α-cristobalite SiO2(101) with 4.9 single silanols per nm², band of the O-H stretch of hydrogen-bonded OH bonded to Si (the lower in wavenumber of 2 such; one mode per cell) at the reacting site after the step O-SiH3* + H2O → O-SiH2(OH)* + H2 (earlier: SiH3(NiPr2) binds at O-H and loses NiPr2 as HNiPr2), 1.6 nm² cell
functional: rev-vdW-DF2
remark: the product may have lower forms
average bond length for the stretching mode: 0.992 Å

amorphous HfO2 surface at a coverage of 6.7 OH per nm², C atom (bonded to 2 H and 2 C; one of 2 alike) of intact adsorbed BuOH, areal coverage of 0.84 per square nanometer
functional: PBEsol ΔSCF on r2SCAN+rVV10 geometries
remark: its lab check passed, but had no case like this; one small patch, and a learned potential made the glass
C 1s XPS binding energy referred to the vacuum level of the surface before adsorption and calibrated to a single measured peak: 289.58 eV

V_O defect in amorphous In-Ga oxide, In/Ga = 1/5, independent structural model 1 with 180 atoms
functional: HSE06 + transition-state theory with r2SCAN prefactors
remark: a learned potential made the glass; not checked against measurements
E_a of defect diffusion in charge state +2, 100–400 °C: 1.58 eV
log10 of the diffusion pre-exponential factor D_0 in cm²/s, charge state +2, 100 to 400 °C: -1.8

CF3 on H-covered Ru(0001) (θ_H = 1 ML, fcc hollows), adsorbed without dissociation, 0.99/nm²
functional: vdW-DF2
remark: at best metastable, as a reacted form is lower in r2SCAN+rVV10
shortest bond from adsorbate C to surface Ru: 2.18 Å

dissociative ionization of gaseous BCl2(OH2) to BCl2⁺ + H2O + 2e⁻ by electron impact
functional: CCSD(T)//ωB97X-D3(BJ)
remark: not checked against measurements
thermochemical threshold E_th(0 K): 7.64 eV

tetragonal Mo5Si3, at the r2SCAN equilibrium geometry
functional: LAK + Boltzmann transport with a constant mean free path
remark: not checked against measurements
three-axis average of the transverse orbital MR at a field-mean free path product of 100 T nm: 2.1 %
three-axis average of the transverse orbital MR at a field-mean free path product of 1000 T nm: 53 %
relative resistivity change from orbital motion in a longitudinal magnetic field, averaged over three axes at Bℓ = 100 T nm: 1.0 %
relative resistivity change from orbital motion in a longitudinal magnetic field, averaged over three axes at Bℓ = 1000 T nm: 16 %

aqueous-phase Si–C scission by HF in the Si(CH2SiH3)2(OH)-CH2SiH3 cluster model of SiC or SiCO, microsolvated by 3 additional H2O, c(etchant) = 1 mol/L, dissociative path
functional: PBE0-D3(BJ)/SMD//B3LYP-D4
remark: this method missed its lab check; no saddle was found, so a constrained structure stands in for it; in ωB97M-V/SMD it lies below a neighboring minimum, so is no barrier from that side
Gibbs free energy of TS2 (Si–C bond cleavage with H transfer) relative to the separated reactants at 25 °C: 134.5 kJ mol⁻¹

gas-phase reaction WCl5 + Si(NH2)(OSiH3)3 → W(NH2)Cl4 + SiCl(OSiH3)3, second reactant: a molecular model of an amino group on oxide; surface modeled: silicon oxynitride
functional: ωB97M-V//ωB97X-D3(BJ)
Eckart tunnelling correction κ for the highest-energy TS at 100 °C: 1
Eckart tunnelling correction κ for the highest-energy TS at 200 °C: 1
Eckart tunnelling correction κ for the highest-energy TS at 300 °C: 1
Eckart tunnelling correction κ for the highest-energy TS at 400 °C: 1

gaseous BFBr, name: bromofluoroboron
functional: CCSD(T)//ωB97X-D3(BJ)
adiabatic ionization potential: 7.68 eV

SiH2OC(CH3)(CHC(CH3)(O)) adsorbed on Ni/Si-terminated NiSi(010) (axes b < a < c)
functional: optB88-vdW//rev-vdW-DF2
remark: the same calculation in rev-vdW-DF2 missed its lab check; some starts fell apart, so it may be short-lived
formation energy referenced to gas-phase CH4, H2O, SiH4 and H2: 1.88 eV

gas-phase dissociative electron attachment e⁻ + InMe(NH2)2 → In(NH2)2⁻ + CH3
functional: r2SCAN-D4//ωB97X-D3(BJ)
remark: not checked against measurements
thermochemical threshold E_th(0 K): 0.70 eV

thermal atomic layer deposition of RhAl from RhH(PF3)4, followed by AlI3 and then H2, on the mixed Al/Rh-terminated RhAl(110) surface, doses: 10 Pa for 2 s then 100 Pa for 10 s then 100 Pa for 10 s, with 5 s purges
functional: a mean-field microkinetic model on RPBE//rev-vdW-DF2 (worse than guessing on published processes)
remark: this model missed its lab check; growth from the precursor alone may be false; no growth of RhAl; that may be false, as this functional puts deposition too far uphill
net GPC (Al, 100 °C): 0.00 atoms/nm²
net GPC (Rh, 100 °C): 0.00 atoms/nm²
net GPC (Al, 200 °C): 0.00 atoms/nm²
net GPC (Rh, 200 °C): 0.00 atoms/nm²
net GPC (Al, 300 °C): 0.00 atoms/nm²
net GPC (Rh, 300 °C): 0.00 atoms/nm²